compound; space group; system; theory; E_vac − E_F [eV]
Hf2TiSe2Te4; -; nanosheet; r2SCAN+SOC; 5.05
Pd-Au compound Pd5Au; C2/m; (100) surface plane, 6.8 Å film; HSE12; 5.48